- tetragonal Zn$_{4}$Po$_{3}$Se(102) surface [No. 121]: r2SCAN surface energy 0.3 J/m2
- orthorhombic silver chromate(110) surface [No. 70], non-spin-polarized: r2SCAN surface energy 0.5 J/m2
- tetragonal La$_{3}$Sb$_{2}$Se$_{3}$ [No. 129]: r2SCAN energy of formation -1.9 eV/atom
- monoclinic germania [No. 10]: r2SCAN, with faces that a learned potential relaxed and DFT didn't formation energy of a 5 nm particle, from slabs that a learned potential relaxed and DFT didn't -1.676 eV per atom
- Fe2CoPd3 [P4/mmm]: r2SCAN volume 13 Å³/atom
- SO2 [Aea2], start: HSE06: GW (G0W0@HSE06) calculated band gap 6.9 eV
- HgZn3Te4 [Pmn21]: r2SCAN+rVV10 shear modulus 21 GPa, Young's modulus 56 GPa
- normal spinel Mg2SnO4 [Fd-3m]: HSEsol net moment 0.0 μB/atom
- orthorhombic La$_{2}$Ru(011) surface [No. 62]: r2SCAN surface energy 0.8 J/m2
- δ2-molybdenum mononitride(10$\bar{1}$1) surface: r2SCAN work function 4.0 eV; vs experiment: MoN (phase not stated): work function 5.33 eV (capacitor top electrode material)
- K2PdSe2 [Cmc21]: r2SCAN+rVV10 net moment 0.0 μB/atom
- rhombohedral Hf$_{2}$CN [No. 166], neutral nitrogen vacancy defect (Vac$_{\mathrm{N}}$): r2SCAN change of the net moment by a vacancy 0.00 μB
- orthorhombic GaTeI [No. 58]: r2SCAN+rVV10 energy of formation -0.5 eV/atom
- hexagonal ThRuInH$_{2}$(0001) surface [No. 194]: PBEsol surface energy 1.2 J/m2
- tetragonal Cd$_{3}$BeS$_{4}$(102) surface [No. 121]: r2SCAN surface energy 0.5 J/m2
- Cu3HfO4 [C2/m]: HSE06 calculated band gap 2.1 eV